Si(111), with one H on each top Si atom, band of the rock of CH3 bonded to Si (the highest in wavenumber of 3 such; 3 modes per cell) at the reacting site after the step Si-H* + SiMe3(NMe2) → Si-SiMe3* + HNMe2, 1.2 nm² cell
functional: rev-vdW-DF2
remark: the product may have lower forms
ω_harm (intensity-weighted mean): 834 1/cm

low quartz (silicon dioxide), nearest-neighbor C(O)–B(Si) pair, charge 0, C1 symmetry, local vibrational mode: the 2nd highest of 3, shared by the defect's C and B
functional: r2SCAN
remark: its lab check passed, but had no case like this
harmonic vibrational frequency: 1341 1/cm
ω_harm (defect B: ¹¹B → ¹⁰B): 1373 1/cm
harmonic LVM frequency (defect carbon as ¹³C instead of ¹²C): 1335 1/cm
ω_harm (¹⁶O→¹⁸O, one O at 1.36 Å from defect B): 1321 1/cm

amorphous HfO2 with 6.7 OH per nm², band of the O-H stretch of hydrogen-bonded OH bonded to two Hf (the lower in wavenumber of 2 such; one mode per cell), 1.2 nm² cell
functional: rev-vdW-DF2
remark: such values missed their lab check in r2SCAN+rVV10; one small patch, and a learned potential made the glass
harmonic frequency: 2505 1/cm

4H-silicon carbide, nearest-neighbor Nᵢ–P(Si) pair, 4H polytype, charge 0, Cs symmetry, local vibrational mode: the 2nd highest of 3
functional: RPBE at r2SCAN's lattice
remark: may lie within the host's longitudinal optical band
harmonic vibrational frequency: 983 1/cm

alpha-Al2O3 (R-3c), C on Al's site next to Ga on Al's site, charge +1, C1 symmetry, local vibrational mode: the highest of 3
functional: RPBE at r2SCAN's lattice
remark: its lab check passed, but had no case like this
harmonic vibrational frequency: 1387 1/cm

beta-silicon nitride (P6₃/m), nearest-neighbor Si(N)–Al(Si) pair, charge +4, Cs symmetry, local vibrational mode: the highest of 3, mostly of atoms other than the defect's Al, in a phonon gap
functional: HSE06 at r2SCAN's lattice
remark: its lab check passed, but had no case like this
harmonic vibrational frequency: 813 1/cm